{"compound": "cubic AuAl2", "space_group": "Fm-3m", "system": "Fe substituting for Al", "method": "r²SCAN", "Fe Bader charge [e]": 0.67, "magnetic moment on the Fe atom [μB]": 3.32, "V_rel [Å³]": -0.8, "minimum Fe-Au distance [Å]": 2.61, "minimum Fe-Al distance [Å]": 2.98}
{"compound": "trigonal Ta2N", "space_group": "P-31m", "system": "vacancy-mediated Fe diffusion, on the Ta sublattice, in a pair with one Ta vacancy", "method": "r²SCAN", "Bader charge of Fe in the lowest-energy configuration [e]": 0.44, "local magnetic moment on Fe in the most stable configuration [μB]": 2.79, "ground-state relaxation volume [Å³]": -7.4, "shortest Fe–N interatomic distance in the most stable configuration [Å]": 2.07}
{"compound": "RuTi", "space_group": "Pm-3m", "system": "Fe migration by the vacancy mechanism, on Ru's site, paired with a vacancy of Ru", "method": "r²SCAN", "Bader charge on Fe at the saddle point [e]": -1.01, "local magnetic moment on Fe in the transition state [μB]": 1.34, "relaxation volume at the saddle point [Å³]": -0.8, "d_min(Fe-Ti) at the TS [Å]": 2.60, "d_min(Fe-Ru) at the TS [Å]": 3.02}
{"compound": "hexagonal Ta2AlC", "space_group": "P6_3/mmc", "system": "vacancy-mediated Fe diffusion, on the Al sublattice, in a pair with one Al vacancy", "method": "r²SCAN", "Bader charge on Fe at the saddle point [e]": -0.44, "local magnetic moment on Fe in the transition state [μB]": 3.04, "relaxation volume at the saddle point [Å³]": 0.1, "d_min(Fe-Al) at the TS [Å]": 2.50, "d_min(Fe-Ta) at the TS [Å]": 2.60}
{"compound": "ScAl", "space_group": "Pm-3m", "system": "Fe on Al's site", "method": "r²SCAN", "Fe Bader charge [e]": -1.33, "magnetic moment on the Fe atom [μB]": 2.33, "V_rel [Å³]": -3.3, "minimum Fe-Sc distance [Å]": 2.85, "minimum Fe-Al distance [Å]": 3.34}
{"compound": "cubic ZrC", "space_group": "Fm-3m", "system": "Fe at an interstitial site", "method": "r²SCAN", "Fe Bader charge [e]": 0.46, "magnetic moment on the Fe atom [μB]": 2.08, "V_rel [Å³]": 16.9, "minimum Fe-C distance [Å]": 1.97, "minimum Fe-Zr distance [Å]": 2.36}